Calculated properties

Within mBJ, O6 Sc1 Ti1 Y2 [R-3] is found to have a largest local spin magnetic moment μ_spin of 0.826 Bohr magnetons.